First-principles data

At the rev-vdW-DF2 level, the reaction Ir(CO)2* → Ir(CO)* + CO* on Ir(111) shows a length of the breaking Ir-C bond in the transition state of 2.98 angstrom, an imaginary frequency of the transition state (magnitude, rigid slab) of 18 cm^-1, a q_Bader(ads) at the TS of -0.13 e and an E_ZPE(TS) − E_ZPE(IS) of -0.02 eV.